Task: estimate the rev-vdW-DF2//r2SCAN+rVV10 result for the reaction Si2H6(g) + H* → Si2H5* + H2(g) (exchange with a surface group; the molecule's Si atom gives one of its own H atoms to the leaving group, and takes the surface's) at a surface Ge atom next to Ge on H-covered Si(001)-2×1 (2.36 nm² cell) (remark: not checked against measurements).
Answer: ΔE‡ (from the adsorbed state) 2.09 eV, TS energy vs. separated reactants 1.74 eV, energy barrier of the reverse surface reaction, from adsorbed products 2.28 eV and overall barrier height, largest energy difference between any state and a later, higher one, counting desorption 2.09 eV

Task: estimate the r2SCAN+rVV10//rev-vdW-DF2 result for CH3C(O)NCH2* + O* → CH3C(O)NCH* + OH* on Co(0001) (remark: not checked against measurements).
Answer: Δ_rE for separately adsorbed species 0.02 eV

Task: estimate the LAK on r2SCAN geometries result for an O atom (bonded to 3 Ga; 3.39 Å from the defect) at an O vacancy holding one H (charge -1; as H on metal; the missing O was bonded to 4 Ga; nearest metals Ga at 1.2 Å, Ga at 1.5 Å, Ga at 3.2 Å, Ga at 3.4 Å and Ga at 3.4 Å) in a-Ga2O3 (remark: such values missed their lab check; a learned potential made the glass; metals trap two of the electrons, and in HSE06 such forms are almost never as stable as charge +1).
Answer: ¹⁷O C_Q 4.45 MHz

Q: What does ωB97X-D3(BJ) give for the activated complex through which H2 oxidatively adds to MoBr4 in the gas phase to yield MoH2Br4 (on the singlet potential energy surface)?
A: The modulus of the imaginary frequency ω‡ is 150 1/cm and the sum of Hirshfeld charges on the atoms of the first reactant is 0.06 e.

Q: What does ωB97X-D3(BJ) give for gaseous Si(nPr)Cl3⁺ (doublet, cation of: trichloro(propyl)silane)?
A: The zero-point energy E_ZP is 2.662 eV.

Q: What does HSE06 on r2SCAN geometries give for a Zn atom (bonded to 4 O; 3.86 Å from the defect) at interstitial H (charge +1; as a hydroxyl; nearest metals Ga at 2.5 Å, Zn at 2.5 Å, Zn at 2.5 Å, Zn at 2.6 Å and Zn at 2.9 Å) in amorphous mixed oxide of indium, gallium and zinc in the atomic proportions 1:1:4 (remark: such values missed their lab check; a learned potential made the glass)?
A: The C_Q(⁶⁷Zn) is 16.7 MHz.

Task: estimate the scalar-relativistic r2SCAN result for the Mo–W pair (neutral atoms, isolated) (lowest unrestricted SCF solution located).
Answer: expectation value of S² at a separation of 0.8 Å 0.78, expectation value of S² at a separation of 0.9 Å 0.49, expectation value of S² at a separation of 1 Å 0.40, expectation value of S² at a separation of 1.1 Å 0.41, expectation value of S² at a separation of 1.2 Å 0.42 and expectation value of S² at a separation of 1.3 Å 0.39

Q: What does one-shot HSE06 on r2SCAN+rVV10 orbitals and geometries give for a free-standing (101) film of 8 cation layers cut from polar orthorhombic (Pca21) ZrO2 (polar axis c, with 1 × (OH⁻ added on the positive face and H⁺ added on the negative face) per 37 Å² cell) (remark: not checked against measurements; sensitive to the arrangement of H; the k-mesh can miss a band edge)?
A: The ionization potential (IP) on the positive-polarization side is 6.94 eV, the ionisation potential at the negatively polarised face is 6.88 eV, the electron affinity of the positive polar surface is 1.64 eV, the electron affinity of the negative polar surface is 1.59 eV and the calculated bandgap (counting any surface states) is 5.30 eV.

Q: What does transition-state theory on r2SCAN+rVV10 give for the reaction [C2H3O2]* + RuCp2 → C5H5* + [C2H3O2]Ru(C5H5) (RuCp2 = bis(cyclopentadienyl)ruthenium) at a full inhibitor layer of acetic acid (bound by AcOH + NH2* → C2H3O2* + NH3; 4.3 per nm²), less one molecule per cell, on amorphous Si3N4 surface with 4.3 NH2 nm⁻² and 4.3 NH nm⁻² (cell footprint 1.16 nm², gas pressure set to 10 Pa) (remark: not checked against measurements; from a constrained structure, not a true saddle; its edge-sharing tetrahedra may be unusually reactive; one patch of a glass that a learned potential made; the slab has a lower form; with estimated vibrations)?
A: The lg(A/s⁻¹) for the forward reaction of the adsorbed reactant, T = 250 °C is 11.8 and the log10 of the forward rate constant from the adsorbed state (s⁻¹) at 250 °C is -34.6.

Q: What does r2SCAN-D4//ωB97X-D3(BJ) give for e + CHF2CF2 → F + CHF2CF+ + 2e (dissociative ionization, gas phase) (parent molecule: 1,1,2,2-tetrafluoroethyl radical) (remark: not checked against measurements)?
A: The 0 K thermochemical threshold energy is 14.81 eV.

Q: What does transition-state theory on r2SCAN+rVV10 give for the reaction RuO4 → RuO3* + O* at a full inhibitor layer of pyrrole (bound by pyrrole → C4H4N* + ½ H2; 3.9 per nm²), less one molecule per cell, on bare (100) face of TiN (cell footprint 1.78 nm², gas pressure set to 10 Pa) (remark: not checked against measurements; an unconfirmed saddle; the inhibitors move aside, over an unknown barrier; with estimated vibrations)?
A: The log10 of the reaction probability per impingement at T = 250 °C is 0.0.

Task: estimate the PBEsol result for CaBe2Ge2-type YIr2Si2 (after r2SCAN structural relaxation).
Answer: ρλ along the a axis at constant λ 11.8 ×10⁻¹⁶ Ω m², product of bulk resistivity and electron mean free path for current along c, with constant mean free path 40.2 ×10⁻¹⁶ Ω m² and ρ·λ (constant-MFP model, with ρ taken as 3/Tr σ) 15.4 ×10⁻¹⁶ Ω m²